DFT results

When an O atom (bonded to 3 In and 1 Zn; 3.03 Å from the defect) at an O vacancy holding one H (charge -1; as H on metal; the missing O was bonded to 3 In; nearest metals In at 2.0 Å, In at 2.2 Å, In at 2.3 Å, Ga at 3.2 Å and Zn at 3.6 Å) in low-density a-InGaZnO₄ (ρ = 4.75 g/cm³) is calculated with HSE06 on r2SCAN geometries (remark: such values missed their lab check; a learned potential made the glass; it may ionize in a larger cell; metals trap two of the electrons, and in HSE06 such forms are almost never as stable as charge +1), the quadrupole coupling C_Q of ¹⁷O is 2.43 MHz.
We ran r2SCAN+rVV10 on NH₃ on trimethylsilylated α-cristobalite SiO₂(101) (2.4 OSiMe3 and 2.4 OH per nm²) (molecular adsorbate, areal density 0.61 nm⁻²) (remark: one of several forms of this termination) and found that its deformation energy of the surface is 0.23 eV, its deformation energy of the adsorbate is 0.00 eV, its interaction energy of the deformed adsorbate and surface is -1.00 eV, its nonlocal dispersion term of the adsorption energy is -0.17 eV, its zero-point energy change on adsorption is 0.11 eV and its highest harmonic wavenumber of the adsorbate is 3594 cm-1.